Experiment gives LaAl3 (P63/mmc) a density of 4.12 g/cm³ (X-ray density). DFT (r2SCAN) predicts that Ni3Sn-type LaAl3 [P63/mmc] has a crystallographic density Dx of 4.08 g/cm^3, a decomposition energy (negative if stable) of -29 meV atom⁻¹, an E_coh per atom of 4.16 eV/atom and an electronic DOS g(EF) of 0.34 per eV per atom.
DFT (r2SCAN) predicts that Ca2DyPd3 [Cmmm] has a crystallographic density Dx of 7.23 g/cm^3, a decomposition energy (negative if stable) of 0 meV atom⁻¹ and an electronic DOS g(EF) of 0.43 per eV per atom.
DFT (r2SCAN) predicts that GdCoGe2 [Cmcm] has a crystallographic density Dx of 8.67 g/cm^3, a decomposition energy (negative if stable) of 81 meV atom⁻¹, an E_coh per atom of 4.65 eV/atom and an electronic DOS g(EF) of 0.36 per eV per atom.
r2SCAN+rVV10 gives Ho2V2O7 (holmium vanadium oxide) [Fd-3m] a crystallographic density Dx of 7.35 g/cm^3 and a decomposition energy (negative if stable) of 37 meV atom⁻¹.
DFT (r2SCAN) gives ZnBF5 [C2/c] a crystallographic density Dx of 3.40 g/cm^3, a decomposition energy (negative if stable) of 0 meV atom⁻¹ and an E_coh per atom of 4.57 eV/atom.
DFT (r2SCAN) predicts that Ca3Au2In3 [P-62m] has a crystallographic density Dx of 7.03 g/cm^3, a decomposition energy (negative if stable) of 47 meV atom⁻¹, an E_coh per atom of 3.21 eV/atom and an electronic DOS g(EF) of 0.42 per eV per atom.
Experimentally, Na3VO4 (cubic) has a density of 2.722 g/cm³. r2SCAN+rVV10 predicts that Na3VO4 (sodium vanadium oxide) [Pmn21] has a crystallographic density Dx of 2.65 g/cm^3, a decomposition energy (negative if stable) of -75 meV atom⁻¹ and an E_coh per atom of 4.83 eV/atom.
DFT (r2SCAN) gives BaAl2O(BO3)2 [R32] a crystallographic density Dx of 3.02 g/cm^3, a decomposition energy (negative if stable) of 18 meV atom⁻¹ and an E_coh per atom of 6.52 eV/atom.
DFT (r2SCAN) gives Sr2CuGa3 [Fmmm] a crystallographic density Dx of 5.02 g/cm^3, a decomposition energy (negative if stable) of 48 meV atom⁻¹, an E_coh per atom of 3.10 eV/atom and an electronic DOS g(EF) of 0.40 per eV per atom.
r2SCAN+rVV10 gives LuBiTe3 [R3m] a crystallographic density Dx of 7.52 g/cm^3, a decomposition energy (negative if stable) of 23 meV atom⁻¹ and an E_coh per atom of 3.79 eV/atom.
r2SCAN+U gives Li4V5O10 (lithium vanadium oxide) [P1] a crystallographic density Dx of 4.12 g/cm^3 and a decomposition energy (negative if stable) of 32 meV atom⁻¹.
DFT (r2SCAN) gives PdLaSbO6 [P312] a crystallographic density Dx of 6.19 g/cm^3, a decomposition energy (negative if stable) of -38 meV atom⁻¹ and an E_coh per atom of 4.98 eV/atom.
DFT (r2SCAN) predicts that Ca2PF [P3m1] has a crystallographic density Dx of 2.26 g/cm^3 and an E_coh per atom of 4.38 eV/atom.
r2SCAN+rVV10 predicts that ordered CuGa0.5Al0.5Te2 [I-4] has a crystallographic density Dx of 5.65 g/cm^3, a decomposition energy (negative if stable) of 1 meV atom⁻¹ and an E_coh per atom of 3.49 eV/atom.
r2SCAN+U predicts that CoMnO3 [R-3] has a crystallographic density Dx of 5.55 g/cm^3 and a decomposition energy (negative if stable) of -7 meV atom⁻¹.
r2SCAN+rVV10 predicts that Ce2CoCuGe4 (cerium cobalt copper germanide) [Amm2] has a crystallographic density Dx of 7.70 g/cm^3, a decomposition energy (negative if stable) of -7 meV atom⁻¹, an E_coh per atom of 4.90 eV/atom and an electronic DOS g(EF) of 0.60 per eV per atom.